Computed values

Task: estimate the HSE06 + spin-orbit coupling result for holes in KCuZrS3 (Cmcm).
Answer: Seebeck coefficient at 600 K (doping 1e+18 per cm³) 590 μV/K, Seebeck coefficient at 600 K (doping 1e+19 per cm³) 392 μV/K, Seebeck coefficient at 600 K (doping 1e+20 per cm³) 199 μV/K and Seebeck coefficient at 600 K (doping 1e+21 per cm³) 65 μV/K